Within PBE0-D3(BJ)//ωB97X-D3(BJ), the product complex (PC) for the abstraction Ti(CH3)Cl3(g) + CH3(g) → Ti(CH3)Cl2(g) + CH3Cl(g) (spin doublet) (remark: not checked against measurements) is found to have a ΔH_298 with respect to the isolated reactants of 0.0 kJ mol⁻¹.
Within r2SCAN+rVV10//rev-vdW-DF2, Ru(acac)2(CO)2 adsorbed on Al-terminated RuAl(100) precovered with 11.2 H per nm² (1.61 nm² cell, acac: acetylacetonate) (remark: the same calculation in rev-vdW-DF2 missed its lab check on clean surfaces) is found to have an adsorption energy (negative values indicate binding) of -5.49 eV and an E_ads − E_ads(clean surface), positive if weaker of -1.03 eV.